First-principles data

r2SCAN+U run on monoclinic CuFe2O2(PO4)2 in P21/c, no. 14 finished: calculated bandgap = 0.00 eV
r2SCAN+rVV10 run on rhombohedral Bi8Se9 in R-3m, no. 166 finished: calculated bandgap = 0.00 eV
DFT-r2SCAN run on CdSc2S4 thiospinel finished: calculated bandgap = 1.36 eV; vs experimental value: optical gap = 2.3 eV (spinel, optical absorption)
DFT-r2SCAN run on cubic HfTe3O8 in Ia-3, no. 206 finished: calculated bandgap = 4.41 eV